Calculated properties

crystal	space group	system	method	remark	result
HfN	Fm-3m, No. 225	under (111)[11-2] shear, all other stress components relaxed	r²SCAN	past the first instability in r2SCAN	relative volume change at 28% shear strain 6.5 %; relative volume change at 31.5% shear strain 8.1 %; relative volume change at 35% shear strain 9.9 %; relative volume change at 38.5% shear strain 12.1 %; relative volume change at 42% shear strain 14.5 %; relative volume change at 45.5% shear strain 17.3 %
amorphous ternary oxide containing indium and gallium in a mole ratio of 2 to 1	-	O atom (bonded to 2 In and 1 Ga; 3.81 Å from the defect) at interstitial H (charge -1; as a hydroxyl; nearest metals In at 2.5 Å, Ga at 2.7 Å, In at 2.8 Å, In at 2.8 Å and Ga at 2.9 Å)	r²SCAN	not checked against measurements; a learned potential made the glass; it may ionize in a larger cell; metals trap two of the electrons, and in HSE06 such forms are almost never as stable as charge +1; includes a lasting rearrangement of the glass; without the cell's charged background, about 0.2 eV higher per unit of positive charge; with the core hole its sign may differ	initial-state oxygen 1s core-electron binding energy minus its mean value in the film without defects -0.15 eV; initial-state O 1s core-level binding energy shift relative to the same atom in the defect-free structure 0.20 eV
adsorbed MoOI2 on the Mo–Si-terminated t-MoSi2(110) surface (t = tetragonal)	-	-	rev-vdW-DF2	-	change in zero-point energy upon adsorption 0.04 eV; net atoms-in-molecules (AIM) charge of the adsorbate -1.70 e; ΔΦ upon adsorption (1 adsorbate per 1.25 nm²) 0.31 eV; highest harmonic vibrational frequency of the adsorbate 519 1/cm
reaction Rh(EtCp)(chd)* → Rh(EtCp)* + chd* on Rh(111) precovered with 5.7 NH per nm²	-	1.57 nm² cell, chd: 1,3-cyclohexadiene	harmonic transition-state theory on optB88-vdW//rev-vdW-DF2	the same calculation in rev-vdW-DF2 missed its lab check on clean surfaces' barriers; the path may rise further; a lower path may have been missed; only an estimate, as no saddle converged; may be too fast, as any rise to the separated fragments isn't counted	log₁₀ of the forward rate constant kf (s⁻¹) at 200 °C -3.4; log₁₀ of the forward rate constant kf (s⁻¹) at 300 °C -0.5; log₁₀ of the forward rate constant kf (s⁻¹) at 400 °C 1.5; log10 of the reactive sticking coefficient at 300 °C, neglecting site blocking by the layer -8.2
interstitially incorporated Co in amorphous TeO2	-	charge state q = +2, arithmetic mean over cells	HSE06 on r2SCAN geometries	not checked against measurements; a learned potential made the glass	Em (10 Å, from lowest-energy site) 1.61 eV
amorphous ternary oxide containing gallium and zinc in a mole ratio of 1 to 2	-	O atom (of a hydroxyl; neighbours Zn at 2.00 Å (which has 4 O), Zn at 2.05 Å (4 O), Zn at 2.34 Å (5 O); H at 0.981 Å; 0.98 Å from the defect) at interstitial H (charge +1; as a hydroxyl; nearest metals Zn at 2.3 Å, Zn at 2.4 Å, Ga at 2.6 Å, Zn at 2.7 Å and Zn at 3.1 Å), 1 eV broadening, energies calibrated against the measured ZnO peak	LAK with a full core hole on r2SCAN geometries	such values missed their lab check; a learned potential made the glass; includes a lasting rearrangement of the glass	O K-edge absorption onset at a cross section of 0.25 Mb 533.62 eV; intensity-weighted mean energy of the O K-edge absorption (528–548 eV) 539.33 eV; oxygen K-edge absorption peak energy (1st of 3 peaks) 536.7 eV; O K-edge absorption peak energy (2nd of 3 peaks) 539.0 eV; O K-edge XAS peak energy E_peak (3rd of 3) 546.4 eV
monoclinic ZrO2	-	defect pair of Hf on the Zr site and Nb on the Zr site, charge +1, atom: O with 1 Hf at 2.15 Å, 2 Zr at 2.18 to 2.27 Å and 1 Nb at 2.28 Å, 2.2 Å from the defect	HSE06 ΔSCF on r2SCAN geometries	such values missed their lab check	O 1s binding energy shift with respect to the corresponding site in the pristine bulk 0.15 eV; O 1s XPS chemical shift vs. the mean of all oxygen sites in the defect-free crystal 0.40 eV
hexagonal La2O3	-	defect pair of Al on the La site and Ge on the La site, charge -3, at a 4-fold site of O, C1 symmetry, local vibrational mode: the highest of 4, mainly a stretch of O-Al	RPBE at r2SCAN's lattice	its lab check passed, but had no case like this	harmonic frequency ω 712 1/cm
IrSi	Pnma, No. 62	interstitial Ge atom	optB86b-vdW on r2SCAN geometries	not checked against measurements; a lower, disordered structure isn't counted; it pushes an atom of Si off its site	E_sol(Ge) vs. bulk Ge 2.34 eV
gas-phase ligand exchange Ni(acac)2 + AlH(CH3)2 → NiH(acac) + Al(acac)(CH3)2	-	acac: acetylacetonate	ωB97M-V//ωB97X-D3(BJ)	-	Eckart tunnelling factor κ at 100 °C for the highest TS 1; Eckart tunnelling factor κ at 200 °C for the highest TS 1; Eckart tunnelling factor κ at 300 °C for the highest TS 1; Eckart tunnelling factor κ at 400 °C for the highest TS 1
SiBr3I on a C54 TiSi2(131) surface terminated by both Si and Ti atoms (indexed with a < b < c)	-	-	rev-vdW-DF2	this method missed its lab check on binding energies; an adsorbate has partly split; some starts fell apart, so it may be short-lived	harmonic free energy of adsorption at 10 Pa and 200 °C -1.21 eV; harmonic free energy of adsorption at 10 Pa and 300 °C -0.95 eV; harmonic free energy of adsorption at 10 Pa and 400 °C -0.70 eV
sapphire (Al2O3)	-	defect pair of F on the O site and Zn on the Al site, charge +1, spin 1/2, about C1 symmetry, nucleus: O with 3 Al at 1.84 to 1.95 Å and 1 Zn at 1.91 Å, 2.78 Å from the atom with the most spin	HSE	-	Np↑ − Np↓ in the atom's PAW sphere 0.026 electrons
MoN	Pnma, No. 62	interstitial B atom, most stable configuration, B chemical potential from B2H6 (reactant) and H2 (product)	RPBE on rescaled r2SCAN geometries	not checked against measurements; the defect's cell may have distorted, which slightly raises its energy	heat of solution without zero-point correction 3.27 eV; energy of solution corrected for zero-point vibrations using r2SCAN frequencies 2.97 eV
AlIn3As4	P-43m, No. 215	interstitial Ar atom, alloy with an ordered atomic arrangement	DD-RSH-CAM	-	nearest-neighbour Ar–In distance, charge state +2 2.81 Å
Al3Ti	I4/mmm, No. 139	interstitial P diffusion, P kicks out Al and takes its lattice site en route	r2SCAN+rVV10 on rescaled r2SCAN geometries	not checked against measurements	3D migration energy barrier Em without zero-point correction 1.52 eV; energy barrier to diffusion in 3D with zero-point vibrational energy from r2SCAN 1.51 eV
a-In–Ga–Zn–O with cation ratio In:Ga:Zn = 3:2:1	-	nearest metal to an H on metal at an O vacancy holding one H (charge +1)	HSE06 on r2SCAN geometries	such values missed their lab check; a learned potential made the glass; some sites include a lasting rearrangement of the glass	mean absolute ⁷¹Ga quadrupolar coupling constant C_Q over 13 sites where that atom is Ga 17.9 MHz; ⁷¹Ga QCC magnitude (C_Q), min. of 13 sites where the metal is Ga 9.7 MHz; highest gallium-71 quadrupolar coupling magnitude C_Q across 13 sites where the atom is gallium 30.4 MHz; ⁷¹Ga NMR C_Q magnitude spread (1σ, 13 sites where that atom is Ga) 6.8 MHz; mean ⁷¹Ga NQCC magnitude C_Q, averaged over the 7 sites bonded to 3 O and 1 H 20.4 MHz; mean ⁷¹Ga NQCC magnitude C_Q, averaged over the 6 sites bonded to 4 O and 1 H 15.0 MHz